Computed values

Task: estimate the r2SCAN meta-GGA result for CuCaO2 (P2_1/c, #14).
Answer: net magnetic moment 0.00 μB/atom

Q: What does r2SCAN+rVV10 give for CsHgPuSe3 (Cmcm)?
A: The net magnetic moment is 0.83 μB/atom.

Q: What does r2SCAN meta-GGA give for FeCr4V5 (P4/mmm, #123)?
A: The net magnetic moment is 0.25 μB/atom.

Task: estimate the r2SCAN+rVV10 result for ordered NpBr0.5Cl2.5 (Pm, #6).
Answer: net magnetic moment 0.00 μB/atom

Q: What does r2SCAN meta-GGA give for MnRh6Pd (P4/mmm)?
A: The net magnetic moment is 0.00 μB/atom.

Q: What does r2SCAN+rVV10 give for RaVSeS2 (Amm2)?
A: The net magnetic moment is 0.20 μB/atom.

Q: What does r2SCAN meta-GGA give for Ni9Fe2Sb (P4/mmm, #123)?
A: The net magnetic moment is 0.00 μB/atom.

Task: estimate the r2SCAN meta-GGA result for Eu5(PO4)3Cl (P63/m).
Answer: net magnetic moment 1.67 μB/atom

Task: estimate the r2SCAN meta-GGA result for Pd14PtBi (Amm2).
Answer: net magnetic moment 0.22 μB/atom

Task: estimate the r2SCAN meta-GGA result for Pt12Fe3V (P4/mmm, #123).
Answer: net magnetic moment 0.38 μB/atom

Task: estimate the r2SCAN+U+rVV10 result for MnFr2Cl5 (I4mm, #107).
Answer: net magnetic moment 0.50 μB/atom

Task: estimate the r2SCAN meta-GGA result for Y3ScMg (C2/m).
Answer: net magnetic moment 0.00 μB/atom

Q: What does r2SCAN+U give for MnBa4Sb3O12 (Im-3m, #229)?
A: The net magnetic moment is 0.00 μB/atom.

Task: estimate the r2SCAN+U+rVV10 result for Co2Fr3Br8 (R-3m, #166).
Answer: net magnetic moment 0.38 μB/atom

Task: estimate the r2SCAN meta-GGA result for GaFe4Ta (F-43m, #216).
Answer: net magnetic moment 1.30 μB/atom

Q: What does r2SCAN+U give for MoNaRb2F6 (Fm-3m, #225)?
A: The net magnetic moment is 0.30 μB/atom.